First-principles data

With DFT-r2SCAN, we obtain for Cu at the Mn position in RbMnI3 [P63/mmc, No. 194] (1 out of 6) a computed width of the largest electronic gap close to E_F of 2.320 eV and a computed electronic gap between occupied and empty levels of 0.000 eV.